1. ordered Hf0.75Zr0.25O2 (I-42m): HSE06@PBE computed direct gap Eg,dir 6.357 eV